DFT results

| compound | space group | system | theory | remark | ZPL (e⁻ capture at q = +1) [eV] | relaxation energy for electron capture in charge state +1 [eV] | ⟨ħω⟩ (e⁻ capture, initial q = +1) [meV] | lower bound on the electron–phonon coupling strength (Huang–Rhys S) for electron capture at defect charge +1 | classical activation energy for non-radiative electron capture by a centre of charge +1 [eV] | luminescence peak if a centre of charge +1 captures an electron radiatively [eV] |
|---|---|---|---|---|---|---|---|---|---|---|
| Ca$_3$Si$_8$P$_{14}$ | P2$_1$/c | vacant Si site ($\mathrm{Va_{Si}}$), site 4e at 0.08 0.19 0.46 | r²SCAN with HSE06 band edges | further charges may be stable | 1.37 | 0.25 | 35 | 7.0 | 1.29 | 1.13 |